DFT results

Task: estimate the r2SCAN meta-GGA result for monoclinic AuPdO2 [C2/m, monoclinic].
Answer: volume per atom 14 Å³/atom

Task: estimate the r2SCAN meta-GGA result for the (201) surface plane of orthorhombic RhScSb [Pnma, orthorhombic].
Answer: workfunction 3.8 eV

Q: What does r²SCAN+rVV10 give for the (01-18) surface of Mg4TeSe3 [R-3m]?
A: The ionization energy is 4.5 eV.

Task: estimate the r2SCAN meta-GGA result for the (102) surface plane of tetragonal IrTaTi4 [P4/mmm, tetragonal].
Answer: workfunction 4.1 eV

Q: What does a search for surface states (r²SCAN) give for tetragonal AlInP2 [P-4m2, tetragonal] (face: (1 1 2))?
A: The computed energy range of the band gap covered by surface states is 0.35 eV, the computed energy by which filled surface states extend into the bandgap is 0.00 eV and the computed extension of empty surface states into the gap from the conduction band edge is 0.35 eV.

Task: estimate the r2SCAN meta-GGA result for MnZn5 [P-62m].
Answer: compression modulus 95 GPa

Q: What does r2SCAN meta-GGA give for Ba6Ge5N2 [Pmmn]?
A: The density is 5.27 g cm⁻³, the energy relative to the most stable decomposition products is -3 meV/atom, the cohesion energy is 3.91 eV/atom and the DOS(EF) is 0.19 per eV per atom.

Q: What does HSEsol give for cubic Cd12Mg3SrTe16 [I-43m, cubic]?
A: The volume per atom is 35 Å³/atom.

Q: What does the study of a defect (r²SCAN+rVV10, against HSE06's band edges) give for a Ni interstitial defect in trigonal Bi4As2Se3 [P-3m1, trigonal]?
A: The E_f(defect) at EF = (EV + EC)/2 for the most favorable chemical potentials is 1.18 eV and the midgap interstitial formation energy E_form relative to the elemental phase is 0.46 eV.

Task: estimate the HSE06 hybrid DFT result for TiTaSbO6 [Cc].
Answer: magnetization M 0.0 μ_B/atom

Task: estimate the r²SCAN+rVV10 result for the (001) surface plane of monoclinic Cd2Si2BiP3 [C2, monoclinic].
Answer: ionization energy 4.5 eV

Task: estimate the r²SCANh result for orthorhombic Cu7PbSr8F32 [Immm, orthorhombic] (remark: the magnetic order is undecided).
Answer: magnetization M 0.0 μ_B/atom

Task: estimate the r²SCAN+rVV10 result for Cs4SrBr6 [R-3c].
Answer: G 8 GPa and modulus of elasticity in tension 20 GPa

Task: estimate the r2SCAN meta-GGA result for tetragonal CdAg2SiTe4 [I-42m, tetragonal].
Answer: volume per atom 32 Å³/atom

Q: What does RPBE give for the (11-21) surface of DyMgAg [P-62m]?
A: The RPBE E_ads(N2, molecular) is -1.12 eV.

Q: What does r²SCAN+rVV10 give for triclinic CdAg2GeTe3Se [P1, triclinic]?
A: The magnetization M is 0.0 μ_B/atom.